Computed values

* Se–Pb pair (neutral atoms, isolated), lowest electronic state obtained, classical binary collision, repulsive part of the potential only, selenium on lead at rest, incident energy in the lab frame: scalar-relativistic r2SCAN (remark: not checked against measurements) nuclear stopping cross section at 138 eV 284 eV Å², nuclear stopping cross section at 414 eV 554 eV Å², nuclear stopping cross section at 1381 eV 1060 eV Å², nuclear stopping cross section at 4143 eV 1730 eV Å²
* Li–N pair (neutral atoms, isolated), lowest electronic state obtained, classical binary collision, repulsive part of the potential only, lithium on nitrogen at rest, incident energy in the lab frame: scalar-relativistic r2SCAN (remark: not checked against measurements) nuclear stopping cross section at 150 eV 49.3 eV Å², nuclear stopping cross section at 449 eV 66.0 eV Å², nuclear stopping cross section at 1495 eV 74.2 eV Å², nuclear stopping cross section at 4486 eV 60.9 eV Å²
* Mg–Tl pair (neutral atoms, isolated), lowest electronic state obtained, classical binary collision, repulsive part of the potential only, thallium on magnesium at rest, incident energy in the lab frame: scalar-relativistic r2SCAN (remark: not checked against measurements) nuclear stopping cross section at 941 eV 727 eV Å², nuclear stopping cross section at 2823 eV 1330 eV Å², nuclear stopping cross section at 9409 eV 2260 eV Å², nuclear stopping cross section at 28227 eV 3380 eV Å²
* Na–Mo pair (neutral atoms, isolated), lowest electronic state obtained, classical binary collision, repulsive part of the potential only, sodium on molybdenum at rest, incident energy in the lab frame: scalar-relativistic r2SCAN (remark: not checked against measurements) nuclear stopping cross section at 124 eV 134 eV Å², nuclear stopping cross section at 372 eV 223 eV Å², nuclear stopping cross section at 1240 eV 369 eV Å², nuclear stopping cross section at 3719 eV 518 eV Å²
* F–Pb pair (neutral atoms, isolated), lowest electronic state obtained, classical binary collision, repulsive part of the potential only, fluorine on lead at rest, incident energy in the lab frame: scalar-relativistic r2SCAN (remark: not checked against measurements) nuclear stopping cross section at 109 eV 59.1 eV Å², nuclear stopping cross section at 328 eV 108 eV Å², nuclear stopping cross section at 1092 eV 184 eV Å², nuclear stopping cross section at 3275 eV 270 eV Å²
* an isolated pair of neutral Al and Sr atoms, lowest electronic state found, classical scattering by the repulsive part of the potential, Al striking Sr at rest, by laboratory energy: scalar-relativistic r2SCAN (remark: not checked against measurements) nuclear stopping cross section at 131 eV 186 eV Å², nuclear stopping cross section at 392 eV 304 eV Å², nuclear stopping cross section at 1308 eV 483 eV Å², nuclear stopping cross section at 3924 eV 669 eV Å²
* an isolated pair of neutral Sc and Te atoms, lowest electronic state found, classical scattering by the repulsive part of the potential, Te striking Sc at rest, by laboratory energy: scalar-relativistic r2SCAN (remark: not checked against measurements) nuclear stopping cross section at 384 eV 715 eV Å², nuclear stopping cross section at 1152 eV 1280 eV Å², nuclear stopping cross section at 3838 eV 2160 eV Å², nuclear stopping cross section at 11515 eV 3270 eV Å²
* Kr–I pair (neutral atoms, isolated), lowest electronic state obtained, classical binary collision, repulsive part of the potential only, iodine on krypton at rest, incident energy in the lab frame: scalar-relativistic r2SCAN (remark: not checked against measurements) nuclear stopping cross section at 251 eV 684 eV Å², nuclear stopping cross section at 754 eV 1240 eV Å², nuclear stopping cross section at 2514 eV 2220 eV Å², nuclear stopping cross section at 7543 eV 3480 eV Å²
* Na–Ar pair (neutral atoms, isolated), lowest electronic state obtained, classical binary collision, repulsive part of the potential only, sodium on argon at rest, incident energy in the lab frame: scalar-relativistic r2SCAN (remark: not checked against measurements) nuclear stopping cross section at 158 eV 208 eV Å², nuclear stopping cross section at 473 eV 318 eV Å², nuclear stopping cross section at 1575 eV 489 eV Å², nuclear stopping cross section at 4726 eV 587 eV Å²
* Mo–Ru pair (neutral atoms, isolated), lowest electronic state obtained, classical binary collision, repulsive part of the potential only, molybdenum on ruthenium at rest, incident energy in the lab frame: scalar-relativistic r2SCAN (remark: not checked against measurements) nuclear stopping cross section at 195 eV 427 eV Å², nuclear stopping cross section at 585 eV 869 eV Å², nuclear stopping cross section at 1949 eV 1720 eV Å², nuclear stopping cross section at 5848 eV 2750 eV Å²
* Rb–Nb pair (neutral atoms, isolated), lowest electronic state obtained, classical binary collision, repulsive part of the potential only, niobium on rubidium at rest, incident energy in the lab frame: scalar-relativistic r2SCAN (remark: not checked against measurements) nuclear stopping cross section at 209 eV 520 eV Å², nuclear stopping cross section at 626 eV 967 eV Å², nuclear stopping cross section at 2087 eV 1700 eV Å², nuclear stopping cross section at 6261 eV 2640 eV Å²
* Ni–Ag pair (neutral atoms, isolated), lowest electronic state obtained, classical binary collision, repulsive part of the potential only, silver on nickel at rest, incident energy in the lab frame: scalar-relativistic r2SCAN (remark: not checked against measurements) nuclear stopping cross section at 284 eV 536 eV Å², nuclear stopping cross section at 851 eV 1010 eV Å², nuclear stopping cross section at 2838 eV 1840 eV Å², nuclear stopping cross section at 8513 eV 3020 eV Å²
* Ag–Hg pair (neutral atoms, isolated), lowest electronic state obtained, classical binary collision, repulsive part of the potential only, silver on mercury at rest, incident energy in the lab frame: scalar-relativistic r2SCAN (remark: not checked against measurements) nuclear stopping cross section at 154 eV 403 eV Å², nuclear stopping cross section at 461 eV 786 eV Å², nuclear stopping cross section at 1538 eV 1500 eV Å², nuclear stopping cross section at 4613 eV 2540 eV Å²
* B–Co pair (neutral atoms, isolated), lowest electronic state obtained, classical binary collision, repulsive part of the potential only, cobalt on boron at rest, incident energy in the lab frame: scalar-relativistic r2SCAN (remark: not checked against measurements) nuclear stopping cross section at 645 eV 287 eV Å², nuclear stopping cross section at 1936 eV 498 eV Å², nuclear stopping cross section at 6452 eV 737 eV Å², nuclear stopping cross section at 19355 eV 895 eV Å²
* Al–Cr pair (neutral atoms, isolated), lowest electronic state obtained, classical binary collision, repulsive part of the potential only, chromium on aluminum at rest, incident energy in the lab frame: scalar-relativistic r2SCAN (remark: not checked against measurements) nuclear stopping cross section at 293 eV 400 eV Å², nuclear stopping cross section at 878 eV 688 eV Å², nuclear stopping cross section at 2927 eV 1030 eV Å², nuclear stopping cross section at 8781 eV 1400 eV Å²
* Rh–Ag pair (neutral atoms, isolated), lowest electronic state obtained, classical binary collision, repulsive part of the potential only, rhodium on silver at rest, incident energy in the lab frame: scalar-relativistic r2SCAN (remark: not checked against measurements) nuclear stopping cross section at 195 eV 485 eV Å², nuclear stopping cross section at 586 eV 935 eV Å², nuclear stopping cross section at 1954 eV 1790 eV Å², nuclear stopping cross section at 5862 eV 2980 eV Å²